First-principles data

1. wurtzite gallium(III) nitride (P63mc, #186), native nitrogen interstitial (N(i)), charge +2, C1 but nearly Cs symmetry, local vibrational mode: the 3rd highest of 3, an asymmetric Ga-N-Ga stretch, in a phonon gap: r2SCAN (remark: its lab check passed, but had no case like this) harmonic wavenumber 382 cm-1, harmonic wavenumber (¹⁵N in place of ¹⁴N at the defect's N) 373 cm-1
2. α-cristobalite SiO2(101) with 4.9 single silanols per nm², reaction O-H* + PO(OMe)3 → O-PO(OMe)2* + MeOH (first ligand exchange), 1.63 nm² cell: r2SCAN+rVV10 zero-point correction to the activation barrier (from the adsorbed state) -0.04 eV, zero-point correction to the transition-state energy (relative to the separated reactants) 0.02 eV, zero-point correction to the adsorption energy before reaction 0.06 eV, zero-point correction to the reaction energy (from the separated reactants to the separated products) 0.01 eV
3. amorphous 1:1:2 indium-gallium-zinc oxide, Zn atom (bonded to 4 O; 3.49 Å from the defect) at an O vacancy holding two H (charge +2; as one H on metal and a hydroxyl; the missing O was bonded to 2 In and 2 Zn; nearest metals In at 2.0 Å, Zn at 2.5 Å, In at 2.8 Å, Zn at 3.1 Å and Zn at 3.5 Å): LAK on r2SCAN geometries (remark: such values missed their lab check; a learned potential made the glass) quadrupole coupling C_Q of ⁶⁷Zn 30.4 MHz
4. amorphous In-Ga-Zn oxide (In:Ga:Zn = 2:1:1), In atom (neighbours O at 2.04, 2.10, 2.11 and 2.18 Å; nearest metal Zn at 2.94 Å; 2.47 Å from the defect) at an O vacancy (charge +1; the missing O was bonded to 3 In and 1 Zn; nearest metals In at 2.1 Å, Zn at 2.2 Å, In at 2.3 Å, In at 2.5 Å and Ga at 3.3 Å): LAK on r2SCAN geometries (remark: not checked against measurements; a learned potential made the glass; it may ionize in a larger cell; the isotropic part lacks core polarization; this form is never the stable one in HSE06) isotropic ¹¹⁵In hyperfine coupling 254 MHz, principal ¹¹⁵In hyperfine value (smallest in size) 251 MHz, principal ¹¹⁵In hyperfine value (middle in size) 252 MHz, principal ¹¹⁵In hyperfine value (largest in size) 260 MHz
5. Al(C2H5)3Cl* decomposition to Al(C2H5)2Cl* + C2H5* on an Al-terminated γ-TiAl(110) slab: harmonic transition-state theory on rev-vdW-DF2 (remark: this method missed its lab check on barriers; only an estimate, as no saddle converged) log10 of the forward rate constant in s⁻¹ (200 °C) 8.6, log10 of the forward rate constant in s⁻¹ (300 °C) 9.4, log10 of the forward rate constant in s⁻¹ (400 °C) 10.0, log10 of the backward rate constant in s⁻¹ (300 °C, per site at unit coverages) 5.7
6. aqueous cleavage of the Si-N bond of SiF3-NHSiH3 (a cluster model of silicon nitride) by acetic acid, plus 3 explicit H2O, etchant conc. 1 M, proceeding associatively: ωB97M-V/SMD//B3LYP-D4 (remark: this method missed its lab check) electronic energy of the reactant complex relative to the separated reactants -30.4 kJ/mol, electronic energy of the first intermediate relative to the separated reactants (adduct) -49.9 kJ/mol, electronic energy of the second transition state relative to the separated reactants (H transfer) -46.1 kJ/mol, electronic energy of the second intermediate relative to the separated reactants (adduct) -51.2 kJ/mol, electronic energy of the third transition state relative to the separated reactants (H transfer) -44.6 kJ/mol, electronic energy of the third intermediate relative to the separated reactants (adduct) -79.9 kJ/mol
7. 1L-SnTe in the SnS-type phase, εxx = εyy = +1%, geometry optimized from a polar structure: r2SCAN+rVV10 (remark: not checked against measurements) valence band maximum relative to the vacuum above (at 0.80 of the way from Γ to X) -4.362 eV, conduction band minimum relative to the vacuum above (at 0.80 of the way from Γ to X) -3.348 eV
8. unsupported (100) nanosheet comprising 6 cationic layers of antipolar Pbca-ZrO2, indices for (a, b, c) = (10.1, 5.3, 5.1) Å, 3 H2O(ads) per 27 Å² on each side: r2SCAN+rVV10 (remark: not checked against measurements) mean cation Bader charge in cation layer 1 (counted from the surface, mean of both faces) 2.69 e, mean cation Bader charge in cation layer 2 (counted from the surface, mean of both faces) 2.68 e, mean cation Bader charge in cation layer 3 (counted from the surface, mean of both faces) 2.68 e
9. zircon-type ZrSiO4, silicon-site aluminum (Al(Si)), defect charge of -1: r2SCAN Bader charge of O (mean over 4 atoms 1.7 Å from the defect's centre) -1.42 e, Bader charge of Zr (mean over 2 atoms 3.0 Å from the defect's centre) 2.74 e, Bader charge of O (mean over 4 atoms 3.3 Å from the defect's centre) -1.49 e, Bader charge of O (mean over 5 atoms 3.5 Å from the defect's centre) -1.49 e, Bader charge of Zr (mean over 2 atoms 3.6 Å from the defect's centre) 2.74 e, Bader charge of Si (one atom 3.6 Å from the defect's centre) 3.18 e
10. diamond cubic Si (Fd-3m), Au on Si's site next to N on Si's site, charge +1, spin 1/2, about C1 symmetry, nucleus: Au with 3 Si at 2.42 to 2.44 Å, part of the defect, 2.42 Å from the atom with the most spin: DD-PBE0 on HSE06 geometries (remark: transition-metal guests' couplings missed their lab check; the orbital term is left out, and may be large) isotropic ¹⁹⁷Au hyperfine coupling a -36.6 MHz, axial ¹⁹⁷Au hyperfine coupling b (A∥ = a + 2b) 17.5 MHz
11. atomic H adsorbed on Ru(0001) precovered with 1.3 dmpd per nm², 1.59 nm² cell, dmpd: 2,4-dimethylpentadienyl: rev-vdW-DF2 (remark: this method missed its lab check on clean surfaces; the clean surface's cell may differ in width) change in adsorption energy from the clean surface (positive if weaker) 0.05 eV
12. Si-terminated C49-TiSi2(021) slab (cell edges a < c < b) with adsorbed SiF2N(CH3)2: rev-vdW-DF2 (remark: this method missed its lab check) formation energy (against CH4(g), NH3(g), SiH4(g), HF(g) and H2(g)) -2.13 eV
13. missing O atom near the interface of SiO2 with 4H-SiC(11-20), 1.7 Å from interface 2 in a-SiO2, coordinated by 2 Si: r2SCAN (remark: one site in one model; a metastable level in HSE06; the defect moves or rebonds away from this site; the same calculation in HSE06 missed its lab check) transition level above valence band of 4H-SiC (+2/+1) 0.70 eV, transition level above valence band of 4H-SiC (+1/0) 0.64 eV
14. pristine CoSi2(111) terminated by a complete Si–Co–Si triple layer, Si atom (bonded to 2 H and 2 N, and to Co of the surface) of intact adsorbed SiH2(NEt2)2, surface coverage 0.91 nm⁻²: r2SCAN+rVV10 (remark: partly dissociated, with a bond stretched by over 18%; at best metastable, as a reacted form is lower) bond length Si-H 1.48 Å, shortest bond length Si-N 2.07 Å, longest bond length Si-N 2.08 Å, bond length Si-Co (to the surface) 2.33 Å, height above the adsorbate-free surface's top heavy atom 1.8 Å
15. pair of neutral Cr and Tl atoms in vacuum, lowest potential curve found, separated-atom asymptote set to zero: scalar-relativistic r2SCAN (remark: not checked against measurements) interaction energy (0.3 Å apart) 10732.8 eV, interaction energy (0.35 Å apart) 7135.7 eV, interaction energy (0.4 Å apart) 4862.8 eV, interaction energy (0.45 Å apart) 3431.2 eV, interaction energy (0.5 Å apart) 2491.4 eV, interaction energy (0.6 Å apart) 1368.2 eV
16. elementary step Ta(CH3O)(NH)(ad) → Ta(NH)(ad) + CH3O(ad) on ε-TaN(10-11) terminated by N atoms: RPBE//rev-vdW-DF2 activation barrier from the adsorbed reactant 1.28 eV
17. electron-induced dipolar dissociation of gaseous PHCl2 into Cl⁻ and PHCl⁺: PBE0-D3(BJ)//ωB97X-D3(BJ) (remark: not checked against measurements) thermochemical threshold energy at 0 K 8.99 eV
18. 4H-silicon carbide, carbon-site indium (In(C)), 4H polytype, C(h) site, q = -1, no phonon-carrier scattering, defect concentration 1×10²⁰ cm⁻³: PBEsol (partly with r2SCAN force constants) + T-matrix and Boltzmann transport (remark: the same calculation in r2SCAN missed its lab check on dopants that give free carriers; the defect's scattering is probably a little low; from a small supercell, whose images affect the defect strongly) lattice thermal conductivity at 300 K (perpendicular to c) 135 W/(m K), lattice thermal conductivity at 300 K (along c) 124 W/(m K)
19. ZrO2 (polar orthorhombic, No. 29) doped with In and Nb on 3.12% and 3.12% of the cation sites respectively, zero external stress, random alloy modelled by one Zr30InNbO64 SQS: PBEsol (remark: not checked against measurements) mean optical permittivity 5.56
20. H_i defect in amorphous In-Ga-Zn oxide, cation ratio In:Ga:Zn = 4:1:1, sample #2, 174 atoms: r2SCAN (remark: a learned potential made the glass; not checked against measurements) mean energy over all O sites, relative to the most stable form found (charge +1) 0.69 eV, standard deviation of the energy over all O sites (charge +1) 0.31 eV
21. dissociative attachment of a free electron to GeCl3I (gas phase, products GeCl2I⁻ and Cl): r2SCAN-D4//ωB97X-D3(BJ) (remark: not checked against measurements) thermochemical threshold energy at 0 K -0.12 eV
22. clean silicon (001) surface with a 2×1 reconstruction, reaction SiHCl3(g) → SiCl3* + H* (dissociative adsorption; SiCl3 goes to the Ge atom and H to the Si atom) at neighbouring atoms of two dimers in one row (bare Si and bare Ge), 2.36 nm² simulation cell: r2SCAN+rVV10 (remark: the path was followed in a higher electronic state) length of the new Si-Ge bond in the product 2.36 Å, length of the new H-Si bond in the product 1.49 Å
23. tetragonal polymorph of Hf0.5Zr0.5O2 (P42/nmc) with tin replacing 37.5% of the host cations, zero external stress, random alloy modelled by one Sn12Hf10Zr10O64 SQS: r2SCAN+rVV10 (remark: the tetragonal cell is distorted, and is tetragonal only on average; the cell is held, and may deform if free) mean Born effective charge of Sn 4.38 e, mean Born effective charge of Hf 5.21 e, mean Born effective charge of Zr 5.29 e, mean Born effective charge of O -2.46 e
24. amorphous-phase HfO2, θ(F) = 6.7 nm⁻², reaction Hf(OCH3)* + F* + CH3OH(g) → Hf(OCH3)2* + HF(g) at a top Hf atom (originally bonded to 5 F and 1 O), in-plane supercell area: 1.19 nm2: RPBE//r2SCAN+rVV10 (remark: not checked against measurements; one patch of a glass that a learned potential made; the surface is metastable, as it has a lower form) reaction energy of the ligand's uptake 0.40 eV
25. In2O3 (cubic, Ia-3) with 6.25% Ti occupancy of the In sublattice (1.9×10²¹ cm⁻³), ordered array of neutral impurities, 6 nearest-neighbor O, pure host's r2SCAN lattice, local symmetry 2, spin-orbit coupling neglected: LAK on r2SCAN geometries (remark: the same calculation in HSE06 missed its lab check; another form is close in energy, and other methods may prefer it) Fermi level above the valence band edge 3.512 eV, rise of the absorption edge 1.622 eV
26. gaseous MoO2Cl2(NHMe2), name: dichloro(dimethylamine)dioxomolybdenum: ωB97X-D3(BJ) Mo-O distance (center to ligand) 1.670 Å, shortest Mo-Cl distance (center to ligand) 2.283 Å, longest Mo-Cl distance (center to ligand) 2.344 Å, Mo-N distance 2.290 Å, Cl-Mo-Cl angle 90 degrees, smallest Cl-Mo-N angle 77 degrees
27. Ru interstitial in hydrogenated amorphous silicon carbonitride (a-SiCN:H, 39 at.% H), charge -1, Fermi level at the gap centre, ⟨lowest-energy site⟩ averaged over the simulation cells: HSE06 on r2SCAN geometries (remark: not checked against measurements; the glass is a bond-switching model) solution energy (against a free Ru atom) -2.58 eV
28. reaction Ti(N(CH3)2)2Cl* → Ti(N(CH3)2)2* + Cl* on N/Ti-terminated TiN(100): harmonic transition-state theory on optB88-vdW//rev-vdW-DF2 (remark: the same calculation in rev-vdW-DF2 missed its lab check on barriers) log10 of the forward rate constant in s⁻¹ (200 °C) 2.6, log10 of the forward rate constant in s⁻¹ (300 °C) 4.5, log10 of the forward rate constant in s⁻¹ (400 °C) 5.7, log10 of the backward rate constant in s⁻¹ (300 °C, per site at unit coverages) 9.7
29. P at the coincidence interface of Rh(111) with Si-terminated 3C-SiC(111), one solute atom per 0.75 nm², matched at 4:3 surface cells, rotated by 30°, SiC strained by 0.7% and 0.7%: RPBE (remark: the same calculation in r2SCAN missed its lab check; an idealized interface, with no sites tried inside the SiC; the conductor would break within itself first) Rice-Wang change in the work of separation per solute atom (negative if embrittling) (solute on the Rh fracture surface) -1.13 eV
30. gas-phase dissociative electron attachment e⁻ + PGMEA → CH3OCH2CHCH3 + OAc⁻, parent molecule: 1-methoxy-2-propyl acetate: r2SCAN-D4//ωB97X-D3(BJ) (remark: not checked against measurements) thermochemical threshold energy at 0 K 0.41 eV
31. alpha-germanium monotelluride, germanium-site potassium (K(Ge)): DD-RSH-CAM + a hydrogenic model with r2SCAN's band mass (remark: spin-orbit coupling matters here, and is left out; this method missed its lab check) transition level above valence band (0/-1) 0.00 eV, transition level below conduction band (0/-1) 0.55 eV
32. gaseous CuCl(C2Me2), name: (2-butyne)chlorocopper: ωB97M-V without VV10//ωB97X-D3(BJ) (remark: not checked against measurements) mean static electronic polarizability 12.7 Å³